DFT results

r2SCAN+rVV10 predicts that MeNH2 adsorbed on bare RuAl(110) (molecular adsorption, coverage 1.00 nm⁻²) has a net QTAIM charge of the adsorbate of 0.11 e and an adsorption-induced work function change of -0.95 eV.
DFT-r2SCAN predicts that the (111) coherent twin boundary in copper in Fm$\bar{3}$m (remark: not checked against measurements) has a fault energy per unit area of 24.3 mJ/m² and an unrelaxed fault energy of 24.5 mJ/m².
HSE06 on r2SCAN geometries gives the recoil ejection of SiCl3 from the surface of pristine Si(100) in the p(2×2) buckled-dimer reconstruction after an uptake of 8.5 Cl atoms nm⁻² (1.18 nm² cell, 0 K, initial velocity along the outward normal given to the whole SiCl$_{3}$ unit, which is anchored by 1 Si-Si bond and whose Si sits 1.35 Å below the top atom) (remark: the same calculation in r2SCAN missed its lab check on differences between elements' cohesive energies) a single-point removal energy of neutral SiCl$_{3}$ with no geometry optimization of 2.52 eV.
r2SCAN on r2SCAN+rVV10 geometries predicts that a C atom (in C7H5CoO2; bonded to O and Co) of reacted CoCp(CO)2 (inserted into a surface Si-O bond) on dried a-SiO$_{2}$ slab with a free OH coverage of 1.4 nm⁻² and strained Si exposed at the surface (θ = 0.69 nm⁻²) (remark: one small patch, and a learned potential made the glass; the surface is metastable, as it has a lower form; other products may be lower) has a C Bader charge (ground state) of 0.99 e.
LAK + Landauer transport gives Al substituting for Sc at the Σ3 (112)[1-10] symmetric tilt grain boundary in L12 Al3Sc (solute concentration per unit boundary area: 0.61 nm⁻²) (remark: the same calculation in r2SCAN missed its lab check on pure metals' clean boundaries; may not be converged) a solute-induced increase in specific grain boundary resistance of 0.050 fΩ m², a resistance–area product (RA) of 1.82 fΩ m², an average electron reflection coefficient of 50.6 % and a Landauer conductance divided by cross-sectional area of 0.2775 ×10¹⁵ S/m².
ωB97M-V//r2SCAN+rVV10 predicts that the reaction O-H* + HfCp(NMe2)3 → O-Hf(C5H5)(NMe2)2* + HNMe2 (HfCp(NMe2)3 = (cyclopentadienyl)tris(dimethylamido)hafnium) at a full inhibitor layer of iodoethane (bound by EtI → C2H5* + I*; 1.7 per nm²) on a-HfO$_{2}$ (6.7 OH/nm²) (1.19 nm² surface unit cell) (remark: not checked against measurements; one patch of a glass that a learned potential made) has an overall reaction energy, separated reactants to separated products of -1.17 eV.
transition-state theory on r2SCAN+rVV10 gives MoF6 adsorbed on a full inhibitor layer of acetylacetone (enol) (bound by Hacac → C5H7O2* + ½ H2; 3.4 per nm²), less one molecule per cell, on clean (100)-oriented TiN surface (1.78 nm² surface unit cell) (remark: not checked against measurements; with estimated vibrations) an Arrhenius activation energy for molecular desorption (400 °C) of 4.52 eV, a log10(ν$_{des}$ / s⁻¹) for desorption of the intact molecule at 400 °C of 17.8, a common logarithm of k$_{des}$ in s⁻¹ for the molecularly adsorbed species leaving intact at 250 °C of -25.8, a common logarithm of k$_{des}$ in s⁻¹ for the molecularly adsorbed species leaving intact at 400 °C of -16.0 and a common logarithm of k$_{des}$ in s⁻¹ for the molecularly adsorbed species leaving intact at 550 °C of -9.9.
DFT-r2SCAN gives an In atom (neighbours O at 2.02, 2.12 and 2.14 Å; H at 1.75 Å; nearest metal Zn at 2.97 Å; 1.75 Å from the defect) at an O vacancy holding one H (charge +1; as H on metal; the missing O was bonded to 2 In and 1 Zn; nearest metals In at 2.1 Å, Zn at 2.5 Å, In at 2.6 Å, Zn at 2.9 Å and Zn at 3.7 Å) in amorphous InGaZnO4 of low density (4.75 g/cm³) (remark: such values missed their lab check, which had only other elements; a learned potential made the glass) a ¹¹⁵In nuclear quadrupole coupling constant (C_Q) of -405 MHz and a η$_{Q}$ of 0.35.
r2SCAN+rVV10 predicts that vacancy-compensated Ca-doped wurtzite Al$_{0.67}$Sc$_{0.33}$N (Ca on 12.5% of cation sites, vacancies on 4.17% of N sites) (σ = 0, single SQS configuration, Al$_{26}$Sc$_{16}$Ca$_{6}$N$_{46}$) has an average Z*$_{Born}$(N) for directions perpendicular to c of -2.79 e and a mean Born dynamical charge of N along [0001] or [001] (c axis) of -2.98 e.
RPBE//rev-vdW-DF2 predicts that the loss of one H atom from adsorbed CH$_{3}$N(C)CH$_{2}$CH$_{2}$NCH$_{3}$ to the Al/Ni-terminated NiAl(110) surface, leaving CH$_{3}$N(C)CH$_{2}$CH$_{2}$NCH$_{2}$* and H* has an activation energy from the adsorbed reactant of 0.95 eV.
DFT-r2SCAN predicts that w-AlN:Sc with Sc at 16.7% of cation sites ((0001) thin film, in-plane biaxial strain 0%, one Al$_{40}$Sc$_{8}$N$_{48}$ quasirandom supercell, homogeneous ferroelectric switching along the path through the planar h-BN-like configuration) (remark: the same calculation in r2SCAN+rVV10 missed its lab check; real films switch at far lower fields) has a homogeneous-switching coercive field from the path's steepest slope, forward of 30.9 MV/cm and an intrinsic E$_{c}$ from the steepest slope of the path (backward) of 31.0 MV/cm.
DFT-r2SCAN predicts that Al at the (20-21)[1-210] symmetric tilt grain boundary in hcp Ru (one solute atom per 0.72 nm²) (remark: not checked against measurements; the host has moments that may be an artifact) has an E$_{seg}$^FS (substitutional site in bulk Ru → as-cleaved surface site, negative = bound) of -1.16 eV.
RPBE at r2SCAN's lattice gives an oxygen substitutional on nitrogen next to a hafnium substitutional on silicon in β-trisilicon tetranitride (charge state -3, C1 symmetry, close to Cs) an oxygen–silicon bond distance in the defect center of 1.750 Å.
r2SCAN with semicore states predicts that an In atom (bonded to 6 O at 2.11 to 2.21 Å) in amorphous mixed oxide of indium, gallium and zinc in the atomic proportions 2:1:1 (pristine structure from quench run 5) (remark: such values missed their lab check, which had only other elements; a learned potential made the glass) has a ¹¹⁵In nuclear quadrupole coupling constant (C_Q) of 122 MHz.
r2SCAN+rVV10 predicts that t-phase HfO$_{2}$ (space group P42/nmc) with 6.25 cation% Ti (epitaxial constraint: polar phase (001), biaxial strain -2%, orientation of lowest energy for this phase, 1 SQS, Hf$_{30}$Ti$_{2}$O$_{64}$) (remark: this method missed its lab check; the tetragonal cell is distorted, and is tetragonal only on average) has an energy referenced to the polar Pca21 film of 45.2 meV per formula unit.
DFT-r2SCAN predicts that S replacing Si at a stacking fault with (0001) fault plane in tantalum disilicide in P6$_{2}$22 (R = 1/6[2$\bar{1}$$\bar{1}$0]) (remark: not checked against measurements) has a ΔE$_{seg}$ (site adjacent to the fault plane, nearest position, negative = segregation favored) of -0.291 eV, a segregation energy at the lowest-energy site near the fault (negative = bound) of -0.482 eV and a change in fault energy per 1% of sites, estimated for a dilute random solid solution of -15.3 mJ/m².
DFT-PBEsol predicts that magnesium substituted for aluminum at the (112)[1$\bar{1}$0] symmetrical tilt grain boundary in theta-CuAl$_{2}$ (solute concentration at the boundary of 1 atom/0.83 nm²) (remark: not checked against measurements) has an E$_{seg}$,min (from a substitutional site in bulk CuAl$_{2}$, negative if bound) of -0.38 eV.
HSE06 on r2SCAN geometries gives a Ga atom (bonded to 4 O; 3.87 Å from the defect) at an O vacancy holding one H (charge +1; as H on metal; the missing O was bonded to 1 In and 2 Zn; nearest metals Zn at 1.8 Å, In at 2.0 Å, Zn at 3.0 Å, Zn at 3.1 Å and Ga at 3.1 Å) in amorphous mixed oxide of indium, gallium and zinc in the atomic proportions 1:1:4 (remark: such values missed their lab check; a learned potential made the glass) a ⁷¹Ga quadrupole coupling C_Q (eQV_zz/h) of -14.8 MHz.
r2SCAN-D4//ωB97X-D3(BJ) gives the gas-phase dissociative ionization e⁻ + Te(tBu)F → Te(tBu)⁺ + F + 2 e⁻ (remark: not checked against measurements) a 0 K thermochemical threshold energy of 11.49 eV.
LAK with a full core hole on r2SCAN geometries predicts that a random O atom in amorphous In-Ga-Zn oxide (In:Ga:Zn = 1:3:2) (defect-free) (remark: such values missed their lab check; a learned potential made the glass) has a site-averaged O K-edge XANES onset energy (32 sites, 0.25 Mb cross-section criterion, 1 eV broadening, energy scale aligned with the measured ZnO peak) of 532.29 eV, a lower end of the range of oxygen K-edge onsets across 32 sites (defined at 0.25 Mb, 1 eV spectral broadening, energy axis calibrated with the measured ZnO peak) of 531.23 eV, a maximum O K-edge absorption onset over 32 sites (cross-section threshold 0.25 Mb, 1 eV broadening, calibrated to the measured ZnO peak) of 533.26 eV, a standard deviation (1σ) of the O K-edge absorption onset over 32 sites of 0.52 eV, an average O K-edge XAS onset for the 8 atoms with 2 Ga and 1 Zn nearest neighbors (σ$_{abs}$ = 0.25 Mb, 1 eV broadening, calibrated against the measured peak of ZnO) of 532.50 eV and an O K-edge XAS onset energy averaged over the 6 sites coordinated by 3 Ga (at a cross section of 0.25 Mb, broadened by 1 eV, aligned to the experimental ZnO peak) of 532.91 eV.
RPBE//rev-vdW-DF2 predicts that the reaction CO* → C* + O* on Si-terminated C54-TiSi2(111) precovered with 13.2 Si per nm² (1.36 nm² cell) (remark: not checked against measurements; the surface itself rearranges; the search may have missed a lower arrangement of the layer) has a ΔE of reaction with adsorbates at infinite separation of -1.30 eV.
RPA@PBEsol//r2SCAN+rVV10 predicts that CF$_{2}$ on the bare molybdenum (110) surface (molecular adsorption, coverage 0.89 nm⁻²) (remark: not checked against measurements; at best metastable, as a reacted form is lower in r2SCAN+rVV10) has an adsorption energy (negative if bound) of -2.02 eV.
r2SCAN + defect scattering theory gives interstitial boron in moly disilicide in I4/mmm (remark: not checked against measurements; only the initial slope, as a whole at.% may add far less; may not be converged with the cell's size) a Δρ$_{0}$,avg/c in the dilute limit of 128 μΩ cm per at.%, an a-axis residual resistivity per atomic percent in the dilute limit of 128 μΩ cm per at.% and an out-of-plane (c-axis) residual resistivity per at.%, dilute limit of 128 μΩ cm per at.%.
r2SCAN + dilute-defect thermodynamics predicts that antisite molybdenum on the silicon sublattice in pentamolybdenum trisilicide in I4/mcm (8-fold site with m.2m symmetry) (remark: not checked against measurements) has an apparent defect formation energy at 300 °C, stoichiometric composition of 1.13 eV, an apparent activation energy of defect formation at 300 °C for a 0.2 at.% Mo excess of 0.00 eV and an apparent activation energy of defect formation at 300 °C for a 0.2 at.% Si excess of 2.83 eV.